DFT results

## tetragonal Nb$_5$S$_4$ (I4/m), P-on-S substitution, on 1 of 12 sublattice sites
PBEsol results
substitutional energy: 0.23 eV